Crystal, Space group, Case, Method, Result
trigonal Ti2N2Te, P-3m1, -, TM, density of states within about 0.2 eV of the Fermi level 0.284 states/eV per atom
monoclinic AgCsS3, C2/c, biaxially strained by -1% in the (001) plane, HSE06, lattice constant a 6.157 Å; lattice constant b 13.63 Å; lattice constant c 7.784 Å; density 3.679 g/cm³; mean distance to the nearest neighbour 2.428 Å; shortest distance from Ag to its first shell of neighbours 2.369 Å
hexagonal NiCo5Pd4, P-6m2, -, PBEsol+DMFT, largest lasting moment of a d shell in the paramagnet 1.474 μB; largest instantaneous moment of a d shell 1.846 μB; mass enhancement of the quasiparticles 3.167
rhombohedral Hg3Cd4S6Se, R3m, -, PET-MAD-S 1.6 (machine-learned potential), lowest optical phonon at the zone centre (negative if imaginary) 14.91 cm⁻¹